Compound	Symmetry	System	Method	Remark	Surface energy [J/m^2]
Sc3RhGaAl2Sn2	Amm2	(010) surface, 17.9 Å film	r²SCAN	-	1.06
TaNb2W2Mo	Cmmm	(100) surface, 9.6 Å film	HSE	doubtful: it includes the strain energy of another functional's geometry	3.59
Y5SiSe5	C2/m	(100) slab, 12.1 Å thin film	r²SCAN+SOC	doubtful: it includes the strain energy of another functional's geometry	1.25
SnS	P4/nmm	(001) slab, 5.7 Å thin film	GGA-PBEsol	doubtful: the reference from which the result counts may be unsound	0.10
RbLi2BiCl6	R-3	(11-20) slab, 9.9 Å thin film	vdW-DF-cx	-	0.34
Ta2Co3Cu3	Cm	(010) slab, 3.6 Å thin film	HSE	doubtful: it includes the strain energy of another functional's geometry	1.70
U2PN2	P-3m1	(10-11) slab, 11.6 Å thin film	PBEsol+SOC	doubtful	2.10
AlB5N6	C2	(100) slab, 7.9 Å thin film	r²SCAN+rVV10	doubtful: it includes the strain energy of another functional's geometry	2.57
BaPtZn	P63/mmc	(11-20) surface, 8.8 Å film	optPBE-vdW	doubtful: it includes the strain energy of another functional's geometry	0.74
CsRb4F5	C2/m	(010) slab, 6.0 Å thin film	GGA-PBEsol	-	0.35
TaNi2P2	P-3m1	(11-20) surface, 14.6 Å film	HSE	doubtful: it includes the strain energy of another functional's geometry	1.47
IrRh2Pt	R-3m	(10-10) surface, 7.8 Å film	r²SCAN	-	2.55